Calculated properties

We ran DFT-HSE06 on Ti-site Sc in anatase titanium(IV) oxide (space group I41/amd) (μ_tot(q = +1) = 0 μB, μ_tot(q = 0) = 1 μB) (remark: the same atoms are lower as another defect; the spin is unsure; may be a broken-symmetry spin state; such energies were too low in their lab check) and found that its vertical photoluminescence energy for electron capture at charge +1 is 1.52 eV.

When Si-site Pt in 3C-carborundum (μ_tot(q = 0) = 2 μB, μ_tot(q = -1) = 3 μB) is calculated with DFT-r2SCAN (remark: the spin is unsure; such energies were too low in their lab check), the vertical photoluminescence energy for electron capture at charge 0 is 0.05 eV, the vertical defect-to-conduction-band transition energy, initial charge -1 is 0.57 eV, the vertical emission energy for radiative hole capture at charge state -1 is 1.15 eV and the E_opt (vertical), hole photoionization to the valence band from charge 0 is 1.67 eV.

We ran DFT-HSE06 on O-site C in alpha-aluminum(III) oxide (space group R-3c) (overall spin moment 1 μB when the defect charge is -1, 0 μB when it is -2, metastable arrangement when it is -1) (remark: such energies were too low in their lab check) and found that its vertical photoluminescence energy for electron capture at charge -1 is 2.49 eV, its vertical defect-to-conduction-band transition energy, initial charge -2 is 5.30 eV, its vertical emission energy for radiative hole capture at charge state -2 is 2.81 eV and its E_opt (vertical), hole photoionization to the valence band from charge -1 is 5.63 eV.

We ran HISS on F on O's site next to Sn on Si's site in alpha-quartz SiO2 (space group P3221) (net spin 1 μB at charge 0 and 0 μB at charge -1, in a metastable form at charge -1) (remark: it has rearranged away from the named sites; such values missed their lab check) and found that its vertical photoluminescence energy for electron capture at charge 0 is 2.16 eV, its vertical defect-to-conduction-band transition energy, initial charge -1 is 4.99 eV, its vertical emission energy for radiative hole capture at charge state -1 is 3.99 eV and its E_opt (vertical), hole photoionization to the valence band from charge 0 is 6.82 eV.

We ran DFT-HSE06 on the vacancy-Al pair (V_O–Al_Hf) in monoclinic hafnium(IV) oxide (space group P21/c) (3-fold Hf-coordinated O site, mean distance 2.08 Å, total magnetic moment 1 μB for q = 0 and 0 μB for q = -1, metastable configuration for q = -1) (remark: the host also self-traps holes; such energies were too low in their lab check) and found that its vertical emission energy for radiative hole capture at charge state -1 is 3.75 eV.

When the vacancy-Be pair (V_As–Be_Ga) in gallium monoarsenide (spin moment 1 μB at q = +1, 0 μB at q = 0, metastable structure at q = +1 and 0) is calculated with DFT-r2SCAN (remark: one charge is never the lowest (negative U); one charge would lose its carrier to a band; such energies were too low in their lab check), the vertical photoluminescence energy for electron capture at charge +1 is 0.38 eV and the E_opt (vertical), hole photoionization to the valence band from charge +1 is 0.58 eV.

When the vacancy-Mg pair (V_Ga–Mg_Ga) in gallium mononitride (overall spin moment 2 μB when the defect charge is 0, 3 μB when it is -1, metastable arrangement when it is 0) is calculated with DD-r²SCAN (remark: may be a broken-symmetry spin state; the spin is unsure; such values missed their lab check), the vertical photoluminescence energy for electron capture at charge 0 is 1.85 eV, the vertical defect-to-conduction-band transition energy, initial charge -1 is 2.90 eV, the vertical emission energy for radiative hole capture at charge state -1 is 0.79 eV and the E_opt (vertical), hole photoionization to the valence band from charge 0 is 1.84 eV.

When Os on Ga's site in zinc-blende GaP (space group F-43m) (net spin 0 μB at charge +1 and 1 μB at charge 0) is calculated with HISS (remark: such values missed their lab check), the vertical photoluminescence energy for electron capture at charge +1 is 1.24 eV, the vertical defect-to-conduction-band transition energy, initial charge 0 is 1.67 eV, the vertical emission energy for radiative hole capture at charge state 0 is 0.87 eV and the E_opt (vertical), hole photoionization to the valence band from charge +1 is 1.30 eV.

When the Sn-N pair (Sn_Ge–N_Ge) in germanium (μ_tot(q = 0) = 1 μB, μ_tot(q = -1) = 0 μB) is calculated with DFT-HSE06 (remark: such energies were too low in their lab check), the vertical photoluminescence energy for electron capture at charge 0 is 0.16 eV and the E_opt (vertical), hole photoionization to the valence band from charge 0 is 0.63 eV.

When F on O's site next to a vacancy of In in bixbyite In2O3 (space group Ia-3) (on the In site with 6 O neighbours at a mean 2.19 Å, net spin 1 μB at charge -1 and 0 μB at charge -2) is calculated with DFT-r2SCAN (remark: one charge is never the lowest (negative U); the host also self-traps holes; such energies were too low in their lab check), the vertical emission energy for radiative hole capture at charge state -2 is 0.51 eV.

When the vacancy-O pair (V_N–O_N) in β-trisilicon tetranitride (space group P63/m) (at N sites with 3 Si neighbors (average 1.73 Å) and 3 Si neighbors (average 1.74 Å), spin moment 0 μB in the +2 charge state and 1 μB in the +1 charge state, with the +1 charge state in a metastable structure) is calculated with DD-r²SCAN (remark: one charge is never the lowest (negative U); the pair isn't bound at some charges; such values missed their lab check), the vertical photoluminescence energy for electron capture at charge +2 is 2.37 eV, the vertical defect-to-conduction-band transition energy, initial charge +1 is 4.31 eV, the vertical emission energy for radiative hole capture at charge state +1 is 2.65 eV and the E_opt (vertical), hole photoionization to the valence band from charge +2 is 4.58 eV.

When the vacancy-Cu pair (V_O–Cu_Zn) in zinc monoxide (μ_tot(q = +2) = 1 μB, μ_tot(q = +1) = 0 μB) is calculated with HISS (remark: such values missed their lab check), the vertical photoluminescence energy for electron capture at charge +2 is 0.47 eV, the vertical defect-to-conduction-band transition energy, initial charge +1 is 2.37 eV, the vertical emission energy for radiative hole capture at charge state +1 is 1.09 eV and the E_opt (vertical), hole photoionization to the valence band from charge +2 is 2.99 eV.